First-principles data

Within r2SCAN meta-GGA, ScVCu4Zn2 (space group P4/mmm) is found to have an electrons per atom (filled shells, Zn 3d) of 10 and a band centre from the Fermi level (filled shells, Zn 3d) of -7.45 eV.
Within r2SCAN meta-GGA, YTi6Sn4 (space group R-3m) is found to have an electrons per atom (filled shells, Sn 5p) of 3.2 and a band centre from the Fermi level (filled shells, Sn 5p) of -2.79 eV.
Within r2SCAN meta-GGA, YBS3O12 (space group C2/c) is found to have an electrons per atom (filled shells, O 2p) of 4.8 and a band centre from the valence band top (filled shells, O 2p) of -3.15 eV.
Y2PdZn4Ga3 (space group P-4m2) was studied in r2SCAN meta-GGA, where its electrons per atom (filled shells, Y 4d) equals 2.3, its band centre from the Fermi level (filled shells, Y 4d) equals -2.19 eV, its electrons per atom (filled shells, Pd 4d) equals 9.4, its band centre from the Fermi level (filled shells, Pd 4d) equals -3.04 eV, its electrons per atom (filled shells, Zn 3d) equals 9.9 and its band centre from the Fermi level (filled shells, Zn 3d) equals -7.54 eV.
Zn3Ga2(SeO3)6 (space group P21/c, monoclinic) was studied in r2SCAN meta-GGA, where its electrons per atom (filled shells, Se 4p) equals 2.1, its band centre from the valence band top (filled shells, Se 4p) equals -4.89 eV, its electrons per atom (filled shells, O 2p) equals 4.9 and its band centre from the valence band top (filled shells, O 2p) equals -2.93 eV.
Within r2SCAN+rVV10, Hg2NbBr5 (space group I4mm) is found to have an electrons per atom (filled shells, Hg 5d) of 10, a band centre from the Fermi level (filled shells, Hg 5d) of -6.29 eV, an electrons per atom (filled shells, Nb 4d) of 3.7, an electrons per atom (filled shells, Br 4p) of 5.3 and a band centre from the Fermi level (filled shells, Br 4p) of -3.80 eV.
TiNbSi (space group Pnma) was studied in r2SCAN meta-GGA, where its electrons per atom (filled shells, Ti 3d) equals 2.9, its band centre from the Fermi level (filled shells, Ti 3d) equals -1.37 eV, its electrons per atom (filled shells, Nb 4d) equals 4.4, its band centre from the Fermi level (filled shells, Nb 4d) equals -1.94 eV, its electrons per atom (filled shells, Si 3p) equals 3.0 and its band centre from the Fermi level (filled shells, Si 3p) equals -2.90 eV.
CaCu2In (space group Pnma) was studied in r2SCAN meta-GGA, where its electrons per atom (filled shells, Cu 3d) equals 9.8, its band centre from the Fermi level (filled shells, Cu 3d) equals -3.12 eV, its electrons per atom (filled shells, In 5s) equals 1.4, its band centre from the Fermi level (filled shells, In 5s) equals -5.94 eV, its electrons per atom (filled shells, In 5p) equals 3.1 and its band centre from the Fermi level (filled shells, In 5p) equals -2.43 eV.
Within r2SCAN meta-GGA, BaRuGe3 (space group I4mm, tetragonal) is found to have an electrons per atom (filled shells, Ba 5p) of 5.9, a band centre from the Fermi level (filled shells, Ba 5p) of -12.92 eV, an electrons per atom (filled shells, Ru 4d) of 7.5, a band centre from the Fermi level (filled shells, Ru 4d) of -2.02 eV, an electrons per atom (filled shells, Ge 4s) of 1.5 and a band centre from the Fermi level (filled shells, Ge 4s) of -8.08 eV.
Within r2SCAN+U, K3TlCu2F9 (space group C2, monoclinic) is found to have an electrons per atom (filled shells, K 3p) of 6.0, a band centre from the valence band top (filled shells, K 3p) of -12.45 eV, an electrons per atom (filled shells, Tl 6s) of 1.2, a band centre from the valence band top (filled shells, Tl 6s) of -4.03 eV, an electrons per atom (filled shells, Tl 6p) of 0.5 and a band centre from the valence band top (filled shells, Tl 6p) of -4.61 eV.
Within r2SCAN+rVV10, C20H14I2N4O2 (space group P-1) is found to have an electrons per atom (filled shells, C 2p) of 2.7, a band centre from the valence band top (filled shells, C 2p) of -5.39 eV, an electrons per atom (filled shells, H 1s) of 0.7, a band centre from the valence band top (filled shells, H 1s) of -6.75 eV, an electrons per atom (filled shells, O 2p) of 4.7 and a band centre from the valence band top (filled shells, O 2p) of -4.17 eV.
Within r2SCAN+U+rVV10, CdMnGeCl6 (space group P42nm, tetragonal) is found to have an electrons per atom (filled shells, Ge 4p) of 1.5, an electrons per atom (filled shells, Cl 3p) of 5.6 and a band centre from the valence band top (filled shells, Cl 3p) of -2.60 eV.
Within r2SCAN meta-GGA, FeRhSb6 (space group C2/m) is found to have an electrons per atom (filled shells, Sb 5p) of 3.3 and a band centre from the Fermi level (filled shells, Sb 5p) of -3.00 eV.
LaVGe (space group P4/nmm, tetragonal) was studied in r2SCAN meta-GGA, where its electrons per atom (filled shells, La 5d) equals 2.2, its band centre from the Fermi level (filled shells, La 5d) equals -1.72 eV, its electrons per atom (filled shells, La 4f) equals 0.1, its band centre from the Fermi level (filled shells, La 4f) equals -1.28 eV, its electrons per atom (filled shells, V 3d) equals 3.8 and its band centre from the Fermi level (filled shells, V 3d) equals -1.33 eV.
Within r2SCAN meta-GGA, AuAsSe (space group P1, triclinic) is found to have an electrons per atom (filled shells, Se 4p) of 4.3 and a band centre from the Fermi level (filled shells, Se 4p) of -4.21 eV.
CrN (space group P63/mmc, hexagonal) was studied in r2SCAN meta-GGA, where its electrons per atom (filled shells, Cr 3d) equals 4.4, its band centre from the Fermi level (filled shells, Cr 3d) equals -3.43 eV, its electrons per atom (filled shells, N 2p) equals 4.2 and its band centre from the Fermi level (filled shells, N 2p) equals -5.27 eV.